In-Ga-O in the amorphous phase (In:Ga at. ratio 1:5), Ga atom (bonded to 4 O; 2.23 Å from the defect) at an O vacancy with two H 4.2 and 7.2 Å away (charge +2; as one H on metal and a hydroxyl; the missing O was bonded to 3 Ga; the metals nearest to the vacant site are Ga at 1.9 Å, Ga at 2.2 Å, Ga at 2.3 Å, Ga at 3.0 Å and Ga at 3.0 Å); LAK on r2SCAN geometries (remark: such values missed their lab check; a learned potential made the glass; the sign means little, as η is near 1); nuclear quadrupole coupling constant C_Q of ⁷¹Ga 10.2 MHz